DFT results

We ran rev-vdW-DF2 on the CH3C(CH3)N* + O* → CH3C(CH2)N* + OH* step on the (111) surface of Mo (remark: this method missed its lab check) and found that its activation energy relative to the separately adsorbed reactants is 0.79 eV. When the CHCHC* + O* → CCHC* + OH* step on the (0001) surface of Ru is calculated with RPBE//rev-vdW-DF2, the activation energy relative to the separately adsorbed reactants is 1.76 eV. We ran optB88-vdW//rev-vdW-DF2 on the reaction RhCp(CO)2* + O* → Rh(cyclo[CCHCHCHCH])(CO)2* + OH* on Rh(111) (remark: the same calculation in rev-vdW-DF2 missed its lab check) and found that its activation energy relative to the separately adsorbed reactants is 1.12 eV. When the NH3* + O* → NH2* + OH* step on the (211) surface of Ir is calculated with rev-vdW-DF2 (remark: this method missed its lab check; the barrier may be too low, as DFT didn't follow the whole path), the activation energy relative to the separately adsorbed reactants is 0.82 eV.